Simulation summary

## Si0.5Ge0.5(100)-(2×1) with one H per dimer atom, after Cl substitution of 4.9 H per nm², 1.23 nm² slab cell
r²SCAN+rVV10 results
remark: from a provisional projection; one random arrangement of the alloy
average Cl–Si ICOHP of added Cl bonded to 1 Si: -7.27 eV
average covalent bond order ICOBI between Cl and Si for newly added Cl bonded to 1 Si: 0.92

## Si(111), with one Cl on each top Si atom, after adsorbing 5.2 Cl per nm², 1.15 nm² cell
r²SCAN+rVV10 results
remark: a rebuilt layer, which a real surface needn't reach; from a provisional projection
average Cl–Si ICOHP of added Cl bonded to 1 Si: -6.82 eV
average covalent bond order ICOBI between Cl and Si for newly added Cl bonded to 1 Si: 0.86

## 4H-SiC(0001), with one H on each top Si atom, after adsorbing 2.0 HCl per nm², 0.98 nm² slab cell
r²SCAN+rVV10 results
remark: a rebuilt layer, which a real surface needn't reach; from a provisional projection; on the hexagonally stacked one of this polytype's two terraces
average Cl–Si ICOHP of added Cl bonded to 1 Si: -7.37 eV
average covalent bond order ICOBI between Cl and Si for newly added Cl bonded to 1 Si: 0.86

## a rearranged form of α-cristobalite SiO2(101) with NH2, after replacing 2.5 NH2 per nm² by Cl, 1.63 nm² cell
r²SCAN+rVV10 results
remark: from a provisional projection; the surface is metastable, as it has a lower form
average Cl–Si ICOHP of added Cl bonded to 1 Si: -7.97 eV
average covalent bond order ICOBI between Cl and Si for newly added Cl bonded to 1 Si: 0.88

## β-Si3N4(0001) with 6.0 OH and 6.0 NH per nm², after Cl-for-OH exchange at 2.0 per nm², 1.50 nm² slab cell
r²SCAN+rVV10 results
remark: from a provisional projection; the starting surface has a lower form
average Cl–Si ICOHP of added Cl bonded to 1 Si: -7.43 eV
average covalent bond order ICOBI between Cl and Si for newly added Cl bonded to 1 Si: 0.84